DFT results

r2SCAN+D3(BJ) predicts that C24H12Cl4N4O2S8 in P-1 (at p = 2 GPa) (remark: without LO-TO splitting) has a highest zone-center phonon frequency of 3296 cm⁻¹. HSE gives TaO2 in I41/a (strained +3% in shear between [110] and [001]) (remark: without LO-TO splitting) a highest zone-center phonon frequency of 839 cm⁻¹. MACE-MPA-0 (machine-learned potential) gives Li2SiTe3 in Imm2 (remark: without LO-TO splitting) a highest zone-center phonon frequency of 360 cm⁻¹. GGA-PBEsol predicts that LiAgPb2S3 in Cm (remark: without LO-TO splitting) has a highest zone-center phonon frequency of 391 cm⁻¹. MACE-MPA-0 (machine-learned potential) gives LaYBiO2 in P4/mmm (remark: without LO-TO splitting) a highest zone-center phonon frequency of 462 cm⁻¹. LDA gives Li2CdSi in Fm-3m (remark: without LO-TO splitting) a highest zone-center phonon frequency of 391 cm⁻¹. PET-MAD-S 1.6 (machine-learned potential) predicts that Sn5Zn2Se3Te4 in Imm2 (remark: without LO-TO splitting) has a highest zone-center phonon frequency of 224 cm⁻¹. r2SCAN+D3(BJ) gives BiSb3P4Te4 in P1 (remark: without LO-TO splitting) a highest zone-center phonon frequency of 414 cm⁻¹. PET-OMat-S (machine-learned potential) gives NiAgRh5 in R3m (remark: without LO-TO splitting) a highest zone-center phonon frequency of 242 cm⁻¹. MACE-MPA-0 (machine-learned potential) predicts that Fe6Ga2Al in C2/m (remark: without LO-TO splitting) has a highest zone-center phonon frequency of 326 cm⁻¹. PET-MAD-S 1.6 (machine-learned potential) gives CaAu4P2 in Cmmm (remark: without LO-TO splitting) a highest zone-center phonon frequency of 419 cm⁻¹. GFN1-xTB (tight binding) gives InGa4AlAs6 in Pmm2 (remark: without LO-TO splitting) a highest zone-center phonon frequency of 348 cm⁻¹. SevenNet-l3i5 (machine-learned potential) predicts that Mn2CoSi in I4/mmm (remark: without LO-TO splitting) has a highest zone-center phonon frequency of 406 cm⁻¹. SevenNet-l3i5+D3(BJ) (machine-learned potential) predicts that C4H16Cl4FeN2 in P21/c (at p = 1 GPa) (remark: without LO-TO splitting) has a highest zone-center phonon frequency of 3202 cm⁻¹. LDA gives HgPbSeTe in R3m (remark: without LO-TO splitting) a highest zone-center phonon frequency of 157 cm⁻¹. PET-OMat-S (machine-learned potential) gives Rh4AuIn3 in P4/mmm (remark: without LO-TO splitting) a highest zone-center phonon frequency of 201 cm⁻¹.